compound  space group  case  functional  thermopower of the undoped material at 600 K [μV K⁻¹]
HgGeS  P21/m  temperature: 600, bands: hse06  Boltzmann transport at a constant relaxation time (r2SCAN's bands fitted to HSE06's, with spin-orbit coupling)  23
LuBi  P-6m2  temperature: 600, bands: hse06  Boltzmann transport at a constant relaxation time (r2SCAN's bands fitted to HSE06's, without spin-orbit coupling)  29